{"formula": "gas-phase reaction RhCp(CO)2 → Rh(CO)2 + Cp", "xc": "PBE0-D3(BJ)", "remark": "not checked against measurements", "reaction enthalpy at 298 K [kJ/mol]": 363.7, "reaction entropy at 298 K and 1 bar [J/(mol K)]": 205}
{"formula": "Si(110) with a full top-site H termination (one H per top Si atom) after adsorbing 0.8 HCl per nm²", "case": "1.25 nm² surface cell", "xc": "r2SCAN+rVV10", "remark": "a rebuilt layer, which a real surface needn't reach", "number of broken back bonds in the cell": 1}
{"formula": "gas-phase reaction TiF4 → TiF3 + F", "xc": "ωB97M-V//PBE0-D3(BJ)", "reaction enthalpy at 298 K [kJ/mol]": 541.7}
{"formula": "one Sr atom on free-standing monolayer h-BN with a six-atom hole (one ring)", "xc": "rev-vdW-DF2 on r2SCAN+rVV10 geometries", "remark": "the same calculation in r2SCAN+rVV10 missed its lab check", "binding energy (at its deepest site, against the free atom, positive if bound) [eV]": 5.65, "energy relative to an adatom on the pristine sheet (at its deepest site) [eV]": -5.43}
{"formula": "bare (0001) surface of α-Al2O3", "case": "surface O atom (bonded to 2 Al, and to Mo of the adsorbate; 0.1 Å below the adsorbate-free surface's top heavy atom) beside the adsorbed product of the step MoF6 → MoF5* + F*, at a coverage of 0.73/nm²", "xc": "PBEsol ΔSCF on r2SCAN+rVV10 geometries", "remark": "its lab check passed, but had no case like this; the product may have lower forms; less sure, as electrons probably drifted into a level that the hole pulls down", "core-level O 1s binding energy (from the vacuum level of the adsorbate-free surface, calibrated to one measured line) [eV]": 536.43, "core-level O 1s binding-energy shift (relative to the substrate's own line) [eV]": 0.97}
{"formula": "V_O filled by one H in amorphous Ga-Zn-O, Ga:Zn = 1:2", "case": "averaged across sites", "xc": "r2SCAN + transition-state theory", "remark": "a learned potential made the glass; not checked against measurements", "log10 of the lowest-barrier hop's rate per second (charge +1, from H on metal to a hydroxyl, at 100 °C)": -2.5, "log10 of the lowest-barrier hop's rate per second (charge +1, from H on metal to a hydroxyl, at 250 °C)": 1.9, "log10 of the lowest-barrier hop's rate per second (charge +1, from H on metal to a hydroxyl, at 400 °C)": 4.5}
{"formula": "one Au atom on free-standing pristine graphene, at 6% biaxial tension", "xc": "HSE06+rVV10 on r2SCAN+rVV10 geometries", "remark": "the same calculation in r2SCAN+rVV10 missed its lab check", "binding energy (at its deepest site, against the free atom, positive if bound) [eV]": 0.44, "energy relative to the free atom (at the transition state for passing through) [eV]": 7.21}
{"formula": "molybdenum", "sg": "Im-3m", "case": "(7 7 -2) facet, off-cut from (110), not reconstructed", "xc": "r2SCAN+rVV10 on rescaled PBEsol geometries", "remark": "not checked against measurements", "work function [eV]": 4.40}
{"formula": "NiSi", "sg": "Pnma", "case": "interstitial B", "xc": "r2SCAN + defect scattering theory", "remark": "not checked against measurements", "residual resistivity in the dilute limit (averaged over directions) [μΩ cm per at.%]": 11.6, "residual resistivity in the dilute limit (along a) [μΩ cm per at.%]": 9.12, "residual resistivity in the dilute limit (along b) [μΩ cm per at.%]": 12.2, "residual resistivity in the dilute limit (along c) [μΩ cm per at.%]": 13.6}
{"formula": "bare RuAl(110) surface", "case": "N atom (in C11H22HfN3; bonded to 2 C and Hf, and to Ru of the surface) of reacted HfCp(NMe2)3 (split into C11H22HfN3 (on Al and Ru) and H (on Ru)), at a coverage of 1.00/nm²", "xc": "r2SCAN ΔSCF on r2SCAN+rVV10 geometries", "remark": "its lab check passed, but had no case like this; other products may be lower", "core-level N 1s binding energy (from the Fermi level, calibrated to one measured line) [eV]": 398.23}
{"formula": "P42/nmc tetragonal ZrO2 containing 12.5% tin on the metal sites", "case": "fully relaxed, single Zr28Sn4O64 SQS", "xc": "LDA", "remark": "the same calculation in r2SCAN+rVV10 missed its lab check; functionals disagree widely", "mean static permittivity (at fixed strain)": 48.5, "lowest principal static permittivity (at fixed strain)": 24.7, "middle principal static permittivity (at fixed strain)": 57.1, "highest principal static permittivity (at fixed strain)": 63.7}
{"formula": "elementary step CHNCH* + * → HCN* + CH* on tetragonal MoSi2(112) with Si termination", "xc": "rev-vdW-DF2", "remark": "this method missed its lab check; the surface itself rearranges", "activation barrier from the adsorbed reactant [eV]": 1.17}
{"formula": "the reaction Ti(N(CH3)2)4* → Ti(CH3NCH2)(N(CH3)2)3* + H* on Si-terminated C54-TiSi2(111) precovered with 17.6 Ti per nm²", "case": "1.82 nm² cell", "xc": "rev-vdW-DF2", "remark": "the barrier may be too high, as the path starts above the reactants' lowest state; the program warned about an electronic state", "C-H distance in the transition state (breaking bond) [Å]": 1.35, "magnitude of the transition state's imaginary frequency (rigid slab) [cm-1]": 566, "net Bader charge on the adsorbate in the transition state [e]": -1.64, "zero-point correction to the forward barrier [eV]": -0.16}
{"formula": "V_O near the a-ZrO2/a-Al2O3 interface", "case": "0.9 Å into the amorphous Al2O3 from interface 1, total charge +1, reaction: H in the O vacancy → the vacancy + H on a nearby anion", "xc": "r2SCAN", "remark": "one path at one site in one model; not checked against measurements", "forward barrier [eV]": 3.13}
{"formula": "the Σ9 (5 5 11)/(1 1 13)[1-10] asymmetric tilt grain boundary in fcc Ir", "xc": "PBEsol + Landauer transport", "remark": "the same calculation in r2SCAN missed its lab check", "specific resistance [fΩ m²]": 0.559, "mean electron reflection probability (incident from the (5 5 11) grain) [%]": 53.0, "mean electron reflection probability (incident from the (1 1 13) grain) [%]": 53.4, "Landauer conductance per area [×10¹⁵ S/m²]": 0.9515}
{"formula": "H_i in amorphous In2O3", "case": "site average, EF at the conduction-band edge, referenced to ½H2", "xc": "HSE06", "remark": "a learned potential made the glass; not checked against measurements", "formation energy (charge +1) [eV]": -1.39, "formation energy (charge -1, counting only the hydride at -1) [eV]": 1.52}
{"formula": "transition state for formation of SiHCl2SiCl3 and H2 from SiH2Cl2 and SiHCl3 by homogeneous vapor-phase silylation", "case": "reaction path with spin multiplicity 1", "xc": "ωB97X-D3(BJ)", "Si-H distance (shorter breaking bond) [Å]": 1.69, "Si-H Mayer bond order (shorter breaking bond)": 0.43, "Si-H distance (longer breaking bond) [Å]": 1.96, "Si-H Mayer bond order (longer breaking bond)": 0.19, "Si-Si distance (forming bond) [Å]": 2.56, "Si-Si Mayer bond order (forming bond)": 0.63}
{"formula": "fifth intermediate in the aqueous cleavage of the Si-N bond of Si(NH2)2(OH)-N(SiH3)2 (a cluster model of silicon nitride) by water (helped by H3PO4)", "case": "3 further explicit waters, etchant at 1 mol/L, associative path; at this point: adduct", "xc": "B3LYP-D4/C-PCM", "Si-N distance (bond to the leaving group) [Å]": 1.751}
{"formula": "reaction Cu(dmap)* + O* → Cu(CH3N(CH3)CH2C(CH3)O)* + OH* on Cu(111)", "case": "dmap: 1-dimethylamino-2-propoxide", "xc": "RPBE//rev-vdW-DF2", "activation barrier from the separately adsorbed reactants [eV]": 0.98}
{"formula": "gaseous 1,3-cyclohexadiene (chd)", "case": "C atom (bonded to 2 H and 2 C; one of 2 alike), isolated gas-phase molecule", "xc": "PBEsol ΔSCF on r2SCAN+rVV10 geometries", "core-level C 1s binding energy (from the vacuum level, calibrated to one measured line) [eV]": 290.76, "core-level C 1s binding-energy shift (relative to C bonded to 4 H in gaseous CH4) [eV]": -0.08}
{"formula": "diamond-cubic Ge", "sg": "Fd-3m", "case": "Ru on Ge's site, at the measured lattice, charge 0", "xc": "r2SCAN", "Bader charge of Ge (mean over 4 atoms 2.4 Å from the defect's centre) [e]": 0.09, "Bader charge of Ge (mean over 12 atoms 4.0 Å from the defect's centre) [e]": -0.01, "Bader charge of Ge (one atom 4.7 Å from the defect's centre) [e]": 0.00}
{"formula": "adsorbed Pt atoms on the Si-terminated PtSi(011) facet (b < a < c setting)", "case": "surface cell area 1.58 nm²", "xc": "optB88-vdW//rev-vdW-DF2", "remark": "not checked against measurements; the surface itself rearranges; at best metastable in rev-vdW-DF2; lies above a mixture of thinner and denser layers in rev-vdW-DF2; may be far too high, as forms that rebuild the surface were set aside", "mean formation energy per adsorbate (13.3 per nm², against Pt(s)) [eV]": 0.02, "mean formation energy per adsorbate (15.2 per nm², against Pt(s)) [eV]": 0.00, "mean formation energy per adsorbate (15.8 per nm², against Pt(s)) [eV]": 0.01}
{"formula": "electron-induced dipolar dissociation of gaseous CuFCl into Cl⁻ and CuF⁺", "xc": "PBE0-D3(BJ)//ωB97X-D3(BJ)", "remark": "not checked against measurements", "thermochemical threshold energy at 0 K [eV]": 9.77}
{"formula": "water-induced Si–C bond rupture facilitated by aqueous NH3 in the organosilicate low-k model compound SiF3-CH3", "case": "3 extra explicit H2O, [etchant] = 1 M, associative pathway", "xc": "ωB97M-V/SMD//B3LYP-D4", "remark": "this method missed its lab check", "gas-phase electronic part of the Gibbs energy barrier at 25 °C [kJ/mol]": 194.7, "continuum solvation part of the Gibbs energy barrier at 25 °C [kJ/mol]": -41.0, "zero-point part of the Gibbs energy barrier at 25 °C [kJ/mol]": -13.3, "thermal enthalpy part of the Gibbs energy barrier at 25 °C [kJ/mol]": -2.2, "entropic (-TΔS) part of the Gibbs energy barrier at 25 °C [kJ/mol]": 5.9}
{"formula": "metal-insulator-metal structure with Pt(111) electrodes and an amorphous HfO2 dielectric", "case": "Hf atom (bonded to 4 O at 1.94 to 2.14 Å and 1 Pt at 2.63 Å; 2.3 Å into the amorphous HfO2 from the electrode's outer plane) in a stack", "xc": "r2SCAN ΔSCF", "remark": "atoms' shifts narrowly missed their lab check; one small model of the interface; the stack has a lower, rebuilt form; the shift's zero is unsure by a few tenths of an eV; the frozen core made Hf's shifts 21% too large in test molecules", "core-level Hf 4f binding-energy shift (relative to the mean line 3 to 5.5 Å from the metal in the amorphous HfO2) [eV]": -0.61}
{"formula": "platinum dibismuthide", "sg": "Pbca", "case": "structure optimized with r2SCAN, axes chosen so that c > b > a", "xc": "r2SCAN + SOC", "remark": "without dispersion, so weakly bound layers or chains may lie too far apart", "ballistic conductance per area (across the (001) plane) [×10¹⁵ S/m²]": 0.0886, "ballistic conductance per area (across the (100) plane) [×10¹⁵ S/m²]": 0.0933, "ballistic conductance per area (across the (010) plane) [×10¹⁵ S/m²]": 0.121, "ballistic conductance per area (across the (110) plane) [×10¹⁵ S/m²]": 0.106, "ballistic conductance per area (across the (101) plane) [×10¹⁵ S/m²]": 0.0932, "ballistic conductance per area (across the (011) plane) [×10¹⁵ S/m²]": 0.118}
{"formula": "gaseous HfCl2(OtBu)", "case": "name: (tert-butoxo)dichlorohafnium", "xc": "ωB97M-V without VV10//ωB97X-D3(BJ)", "dipole moment [D]": 3.57}
{"formula": "gaseous GeI3", "case": "name: triiodogermyl radical", "xc": "B2GP-PLYP-D3(BJ)//ωB97X-D3(BJ)", "remark": "not checked against measurements", "vertical ionization energy [eV]": 8.14, "adiabatic ionization energy [eV]": 7.52, "adiabatic electron affinity [eV]": 3.69}
{"formula": "amorphous InGaZnO4 with 6.9 OH per nm²", "case": "surface In atom (bonded to 4 O; 4.3 Å below the adsorbate-free surface's top heavy atom) beside the adsorbed product of the step O-H* + O-GaMe2* → (O)2GaMe* + CH4 (earlier: GaMe3 binds at O-H and loses Me as CH4), coverage 0.86 per nm²", "xc": "PBEsol ΔSCF on r2SCAN+rVV10 geometries", "remark": "its lab check passed, but had no case like this; one small patch, and a learned potential made the glass; the surface is metastable, as it has a lower form; its calibration, in a metal, may not carry over; the product may have lower forms", "core-level In 3d5/2 binding energy (from the vacuum level of the adsorbate-free surface, calibrated to one measured line) [eV]": 449.12}
{"formula": "CH3C(CH)N adsorbed on W(110)", "xc": "optB88-vdW//rev-vdW-DF2", "remark": "the same calculation in rev-vdW-DF2 missed its lab check", "formation energy (against CH4(g), NH3(g) and H2(g)) [eV]": 0.77}
{"formula": "monoclinic (P21/c) ZrO2 with Gd on 12.5% of the cation sites, Ce on 6.25% of the cation sites and compensating vacancies on 3.12% of the O sites", "case": "stress-free, one quasi-random Zr26Gd4Ce2O62 cell", "xc": "PBEsol", "remark": "not checked against measurements; 4f levels left out", "theoretical band gap (counting any defect levels) [eV]": 1.97}
{"formula": "Al(N(CH3)2)3* + RhCl(PF3)2* → Al(N(CH3)2)3Cl* + Rh(PF3)2* on the Al/Rh-terminated RhAl(110) surface", "xc": "optB88-vdW//rev-vdW-DF2", "remark": "this method puts whole depositions too far uphill", "reaction energy (each species adsorbed separately) [eV]": -0.65}